First-principles data

formula & system & theory & remark & ⁶⁷Zn NMR quadrupolar coupling parameter C_Q [MHz] & asymmetry parameter η of the electric field gradient tensor \\
\hline
InGaZnO$_{4}$ quenched into the amorphous state at 3 K ps⁻¹ & Zn atom (bonded to 4 O; 3.33 Å from the defect) at an O vacancy (charge 0; the missing O was bonded to 3 Ga; nearest metals Ga at 1.7 Å, Ga at 1.9 Å, Ga at 2.4 Å, Ga at 2.8 Å and Zn at 3.3 Å) & r²SCAN & such values missed their lab check; a learned potential made the glass & 17.0 & 0.59 \\